First-principles data

Q: What does r²SCAN+U give for the (010) surface of MnSc2TeO8 (Cmmm) (ending in 2 O over MnSc2TeO4)?
A: The displacement of surface oxygen atoms away from the middle of the slab is 0.05 Å.

Task: estimate the DFT-r2SCAN result for the (103) face of Mn-Fe-Al compound Mn2FeAl3 (#123) (top layer Mn2FeAl3, then Mn2FeAl3).
Answer: displacement of surface aluminum atoms away from the middle of the slab 0.15 Å, displacement of surface manganese atoms away from the middle of the slab 0.13 Å and displacement of surface iron atoms away from the middle of the slab -0.26 Å

Task: estimate the DFT-r2SCAN result for Cu2ZrF8 (I222).
Answer: energy above hull (E_hull) 38 meV per atom, E_coh 4.67 eV/atom and D_calc 4.44 g cm⁻³

Task: estimate the DFT-HSE06 result for H diffusing interstitially in rhombohedral YOF (1- charge state) (remark: this method missed its lab check).
Answer: Em (3D) 1.34 eV

Q: What does DFT-r2SCAN give for the (110) face of chromium rhodium nitride (Cr3RhN) (#221) (top layer a half-occupied layer of Cr, then CrRhN)?
A: The half the trace of the surface stress tensor (tensile positive) is 1.4 N/m.

Task: estimate the DFT-HSE06 result for the C_Si–Na_i pair in α-quartz SiO2 (remark: the host may rearrange around C_Si–Na_i(-1); the host may rearrange around C_Si–Na_i(-2); some electrons of C_Si–Na_i(-2) may be the host's own; C_Si–Na_i can rearrange into a lower defect).
Answer: transition level ε(−1/−2) measured from the VBM 7.35 eV and transition level ε(−1/−2) measured down from the CBM 0.43 eV

Task: estimate the r²SCAN with HSE06 band edges result for Si vacancy in Ca3In2Si3O12 (Ia-3d) (in the growth that favours it most) (remark: further charges may be stable).
Answer: E_form (EF at midgap) 6.31 eV

Task: estimate the r²SCAN+U result for the (110) face of BaLa2Cr2TiO9 (#65) (top layer a half-occupied layer of BaO, then CrO2).
Answer: surface energy per unit area 1.5 J m⁻²

Q: What does DFT-r2SCAN give for a dilute P solute in eta2-CuAl (C2/m) (remark: it replaces Al)?
A: The enthalpy of dissolution per solute atom at saturation is 2.11 eV and the solute-induced volume change is -1.2 Å³ per solute atom.

Task: estimate the DFT-r2SCAN result for the (0001) face of terbium cobalt iodide (Tb2Co2I) (#194) (top layer a half-occupied layer of I, then Tb).
Answer: vacuum work function 3.5 eV

Q: What does DFT-HSE06 give for the (110) surface of Sr6Pt(CN2)2N3 (P21212) (ending in Sr over N, Sr, N and N, from the bulk band edges)?
A: The ionization energy is 2.5 eV.

Task: estimate the r²SCAN+rVV10 result for a random alloy of SrMg2Sb0.476As1.524 (P-3m1).
Answer: average volume per atom 26 Å^3/atom

Q: What does DFT-HSE06 give for S_O in cubic La2O3 (remark: further charges may be stable)?
A: The spectral width of the emission at T = 300 K (h⁺ capture, initial q = -1) is 0.56 eV.

Q: What does DFT-HSE06 give for Rh vacancy in RhTe6I3 (R-3c) (remark: further charges may be stable)?
A: The transition level ε(+1/−1) measured from the VBM is 0.81 eV and the transition level ε(+1/−1) measured down from the CBM is 0.62 eV.

Q: What does DFT-r2SCAN give for Sc on Hf's site next to interstitial Cu in monoclinic HfO2 (P21/c)?
A: The metastable acceptor ionization energy (0/−1) is 4.33 eV and the metastable transition level ε(−1/−2) measured from the VBM is 4.05 eV.

Task: estimate the DFT-r2SCAN result for lutetium chromium carbide (Lu2Cr2C3) (#12).
Answer: closest Cr–C contact distance 1.89 Å and closest Lu–C contact distance 2.36 Å

Q: What does r²SCAN with HSE06 band edges give for v_O in SrB2O4 (#60) (site 8d at 0.09 0.24 0.59)?
A: The number of unpaired electrons (q = +2) is 0.00, the number of unpaired electrons (q = 0) is 0.00 and the number of unpaired electrons (q = -1) is 1.

Task: estimate the r²SCAN+rVV10 result for the (001) face of Ca6As3P (#14) (top layer a half-occupied layer of Ca2As2, then 2 Ca, AsP, 2 Ca and Ca2As2).
Answer: displacement of surface arsenic atoms away from the middle of the slab -0.42 Å and displacement of surface calcium atoms away from the middle of the slab -0.09 Å

Q: What does DFT-HSE06 give for Mg on Tb's site in Tb2Ti2O5S2 (I4/mmm) (remark: further charges may be stable; 4f levels left out)?
A: The acceptor ionization energy (0/−1) is 0.00 eV and the transition level ε(0/−1) measured down from the CBM is 1.89 eV.

Task: estimate the DD-RSH-CAM result for La_Si in beta-SiC.
Answer: acceptor ionization energy (0/−1) 1.54 eV and transition level ε(0/−1) measured down from the CBM 0.92 eV

Q: What does DFT-r2SCAN give for electron self-trapping in beta-WSi2 (remark: no self-trapped carrier was found)?
A: The polaron binding energy is 0.00 eV.

Q: What does DFT-HSE06 give for the (01-1) face of yttrium vanadium oxide (Y2V2O7) (#2) (top layer O, then 2 V, from the bulk band edges)?
A: The EA is 4.3 eV.

Task: estimate the r²SCAN with HSE06 band edges result for Ni_Sn in Mg2SnSiP4 (#82).
Answer: number of unpaired electrons (q = +2) 0.00, number of unpaired electrons (q = +1) 1, number of unpaired electrons (q = 0) 2, number of unpaired electrons (q = -1) 3 and number of unpaired electrons (q = -2) 2

Task: estimate the DFT-HSE06 result for the (10-1) face of Ca2FeSbO6 (#14) (top layer 2 O, then O, from the bulk band edges).
Answer: EA 3.4 eV

Q: What does DFT-r2SCAN give for the (101) surface of Mn2As (P4/nmm) (ending in As over Mn)?
A: The vacuum work function is 4.8 eV.

Task: estimate the DFT-r2SCAN result for the (100) face of Sr6GeO8 (#225) (top layer Sr2GeO4, then O, from the bulk band edges).
Answer: EA 2.0 eV

Q: What does DFT-HSE06 give for the (001) surface of Sr3SnS4 (I4/mmm) (ending in SrSnS2 over Sr2S2, from the bulk band edges)?
A: The ionization energy is 4.2 eV.

Q: What does PBE0 give for O on N's site next to interstitial H in Si2N2O (Cmc21) (remark: the host may rearrange around O_N–H_i(-2))?
A: The transition level ε(0/−2) measured from the VBM is 6.15 eV.

Task: estimate the DFT-r2SCAN result for the (111) face of CsCN7 (#19) (top layer N (out of CsN2), then N (out of CN2), N, a half-occupied layer of N, N, a half-occupied layer of N and N and, on the other side, top layer a half-occupied layer of N, then a half-occupied layer of N, CN (out of CN2), CsN (out of CsN2) and 2 N).
Answer: avg. surface energy γs 0.12 J m⁻², filled surface-state position with respect to the VB maximum 0.26 eV and mean surface stress (fxx + fyy)/2 (tension positive) 0.0 N/m

Q: What does DFT-HSE06 give for H_i in silver zinc gallium sulfide (AgZnGaS3) (#8)?
A: The transition level ε(+1/−1) measured from the VBM is 1.68 eV and the transition level ε(+1/−1) measured down from the CBM is 0.26 eV.

Q: What does DFT-HSE06 give for the (110) face of anti-bixbyite Be3N2 (top layer Be2N, then Be2N2, from the bulk band edges)?
A: The EA is 1.3 eV.

Task: estimate the DFT-r2SCAN result for the (130) surface of CaSnO3 (Cmcm) (ending in CaO over 2 O).
Answer: filled surface-state position with respect to the VB maximum 0.40 eV, unoccupied surface-state position below the conduction band edge 0.47 eV and half the trace of the surface stress tensor (tensile positive) 2.9 N/m